r²SCAN, from the Fermi surface predicts that Pt2In3 [P-3m1, No. 164] has an average plasma frequency ωp of 5.38 eV. r²SCAN, from the Fermi surface predicts that Hf2Ga3 [I4/mmm] has an average plasma frequency ωp of 5.25 eV. r²SCAN, from the Fermi surface predicts that TiNbB2 [Amm2, No. 38] has an average plasma frequency ωp of 4.76 eV. r²SCAN+rVV10, from the Fermi surface predicts that In3GaTe4 [I-42m] has an average plasma frequency ωp of 0.45 eV. r²SCAN+rVV10, from the Fermi surface predicts that Ca4MgSn3 [I4/mcm, No. 140] has an average plasma frequency ωp of 1.86 eV. r²SCAN, from the Fermi surface gives WMo3 [Fm-3m] an average plasma frequency ωp of 7.37 eV. r²SCAN, from the Fermi surface gives Mo2SbS2 [P21/m, No. 11] an average plasma frequency ωp of 2.67 eV. r²SCAN+rVV10, from the Fermi surface gives LiZr3Te6 [P-31m, No. 162] an average plasma frequency ωp of 2.63 eV.